First-principles data

ordered Zr0.5Ti2.5Mn2 (space group P4/mmm, tetragonal) by r2SCAN => Fermi-level DOS projected onto Zr 4d orbitals (per eV per Zr atom) 1.55, Fermi-level DOS projected onto Ti 3d orbitals (per eV per Ti atom) 0.66, Fermi-level DOS projected onto Mn 3d orbitals (per eV per Mn atom) 0.87
FeIn2TeSe3 (space group P1) by r²SCAN+rVV10 => net spin moment 0.0 Bohr magnetons per atom
Zr2Mo4In3C3 (space group C2/c, monoclinic) by r2SCAN => mean Bader atomic volume of zirconium 13.7 Å3, mean Bader atomic volume of molybdenum 15.2 Å3, mean Bader atomic volume of indium 22.5 Å3, mean Bader atomic volume of carbon 10.8 Å3
V3Se2S2 (space group C2/m, monoclinic) by r2SCAN => cell volume per atom 18 Å³/atom
MgCoSn3 (space group C2/m, monoclinic) by r2SCAN => R(450 nm) 63 %, R(550 nm) 60 %, R(633 nm) 59 %, R(650 nm) 59 %
PdZr2S4 (space group Cm, monoclinic) by r2SCAN => hole effective mass at 11° from the c axis 0.59 m_0, hole effective mass mh* at 11° from the (100) normal 1.2 m_0, hole mass along the b-axis 1.5 m_0
CdPSe2S (space group C2/m, monoclinic) by HSE06 => calculated bandgap 2.3 eV
Cs2MoCl6 (space group Fm-3m) by r²SCAN+U+rVV10 => mean Bader atomic volume of cesium 35.1 Å3, mean Bader atomic volume of molybdenum 12.3 Å3, mean Bader atomic volume of chlorine 30.2 Å3